Calculations on CsRb3Te2 (P-4m2) with PET-OMat-S (machine-learned potential) (remark: without LO-TO splitting) yield a highest Γ-point phonon frequency of 82 1/cm.